{"formula": "alpha-quartz SiO2", "case": "P_Si, overall spin moment 0 μB when the defect charge is +1, 1 μB when it is 0", "xc": "HSE06", "remark": "one charge is never the lowest (negative U)", "charge-state transition level (+1/0) referenced to the VBM [eV]": 6.42, "charge-state transition level (+1/0) under the CBM [eV]": 1.40}
{"formula": "corundum (Al2O3)", "case": "H_i–Ge_Al, ground-state structure at each charge state q", "xc": "DD-r²SCAN", "remark": "not checked against measurements", "charge-state transition level (-1/-2) referenced to the VBM [eV]": 7.45, "pressure dependence of the (-1/-2) level above E_V, d(E_T − E_V)/dP [meV/GPa]": 40, "pressure coefficient of the depth of the (-1/-2) charge transition level below the conduction band edge [meV/GPa]": 11}
{"formula": "ZrO2", "sg": "P4_2/nmc", "case": "Ta_i", "xc": "G₀W₀@r²SCAN + r²SCAN relaxation energies", "remark": "a lower state may be missing; spin-orbit coupling matters here, and is left out; less sure for a partly filled d or f shell; the host's gap may be too narrow; not converged with the cell's size; not checked against measurements", "charge-state transition level (+3/+1) referenced to the VBM [eV]": 3.67}
{"formula": "Mo atom at an interstitial site inside a suspended 2H-MoSe2 monolayer", "xc": "rev-vdW-DF2", "remark": "such values missed their lab check", "charge-state transition level (+2/+1) referenced to the VBM [eV]": -0.15, "charge-state transition level (+2/+1) under the CBM [eV]": 1.64, "Fermi-level position of the +2/+1 charge-state transition, with the vacuum level as zero [eV]": -5.68}
{"formula": "S-substitutional Se in freestanding ML 1T-ZrS2", "xc": "r²SCAN+rVV10 + SOC", "remark": "such values missed their lab check", "charge-state transition level (+2/0) referenced to the VBM [eV]": -0.34, "charge-state transition level (+2/0) under the CBM [eV]": 1.83, "Fermi-level position of the +2/0 charge-state transition, with the vacuum level as zero [eV]": -7.10}
{"formula": "Ga atom inserted into amorphous SiO2", "case": "ground-state site in each structural model, averaged over models", "xc": "HSE06 on r²SCAN geometries", "remark": "not checked against measurements; a learned potential made the glass", "charge-state transition level (+3/+1) referenced to the VBM [eV]": 1.25, "charge-state transition level (+1/0) referenced to the VBM [eV]": 5.65}
{"formula": "As2Se3", "sg": "C2/m", "case": "C_As, at the 4i position with 3 Se nearest neighbours at 2.47 Å on average", "xc": "r²SCAN+rVV10 with HSE06 band edges", "remark": "this method missed its lab check", "charge-state transition level (+1/-1) referenced to the VBM [eV]": 0.74, "charge-state transition level (+1/-1) under the CBM [eV]": 0.32}
{"formula": "argutite (GeO2)", "case": "As_O", "xc": "DD-RSH-CAM", "remark": "the host's gap may be too wide; this method missed its lab check", "charge-state transition level (+3/0) referenced to the VBM [eV]": 3.68, "charge-state transition level (+3/0) under the CBM [eV]": 1.56, "charge-state transition level (0/-1) referenced to the VBM [eV]": 4.54, "charge-state transition level (0/-1) under the CBM [eV]": 0.69}
{"formula": "4H-SiC", "sg": "P63mc", "case": "Re on Si's site, on the quasi-cubic site of Si, net spin 1 μB at charge +2 and 2 μB at charge +1", "xc": "DD-r²SCAN", "charge-state transition level (+2/+1) referenced to the VBM [eV]": 0.25, "charge-state transition level (+2/+1) under the CBM [eV]": 3.25}
{"formula": "Si2N2O", "sg": "Cmc2_1", "case": "Ti_Si, ground-state structure at each charge state q", "xc": "DD-r²SCAN", "remark": "not checked against measurements", "charge-state transition level (0/-1) referenced to the VBM [eV]": 5.03, "pressure dependence of the (0/-1) level above E_V, d(E_T − E_V)/dP [meV/GPa]": 30, "pressure coefficient of the depth of the (0/-1) charge transition level below the conduction band edge [meV/GPa]": 33}
{"formula": "In4AsP3", "sg": "P-43m", "case": "interstitial B, an ordered alloy", "xc": "G₀W₀@r²SCAN + r²SCAN+rVV10 relaxation energies", "remark": "a lower state may be missing; not converged with the cell's size; not checked against measurements", "charge-state transition level (+1/0) referenced to the VBM [eV]": 1.27}
{"formula": "beta-Si3N4", "sg": "P6_3/m", "case": "As_i", "xc": "G₀W₀@r²SCAN + r²SCAN relaxation energies", "remark": "a lower state may be missing; the host's gap may be too narrow; not converged with the cell's size; not checked against measurements", "charge-state transition level (+2/+1) referenced to the VBM [eV]": 2.06, "charge-state transition level (+1/0) referenced to the VBM [eV]": 3.20, "charge-state transition level (0/-1) referenced to the VBM [eV]": 3.69, "charge-state transition level (-1/-3) referenced to the VBM [eV]": 4.81}